{"formula": "(101) face of α-cristobalite (SiO₂) bearing 4.9 single silanols (≡Si–OH) per square nanometre", "case": "reaction O-SiH2(NMe2)* + H2O → O-SiH2(OH)* + HNMe2 (co-reactant's ligand exchange; following O-H* + SiH2(NMe2)2 → O-SiH2(NMe2)* + HNMe2; the grafted Si is bonded to one O of the surface), 1.63 nm² surface cell", "xc": "transition-state theory on HSE06-D3(BJ)//r2SCAN+rVV10 with a ωB97M-V cluster correction", "remark": "r2SCAN+rVV10 missed its lab check on barriers", "log10 of the reaction rate per free site (s⁻¹) from the gas phase at 1 Torr and 100 °C": -0.3, "log10 of the reaction rate per free site (s⁻¹) from the gas phase at 1 Torr and 200 °C": -0.1, "log10 of the reaction rate per free site (s⁻¹) from the gas phase at 1 Torr and 300 °C": 0.1, "log10 of the reaction rate per free site (s⁻¹) from the gas phase at 1 Torr and 400 °C": 0.2, "decadic logarithm of the unimolecular rate constant (s⁻¹) for reaction of the adsorbed complex at 100 °C": 2.1, "decadic logarithm of the unimolecular rate constant (s⁻¹) for reaction of the adsorbed complex at 200 °C": 4.0}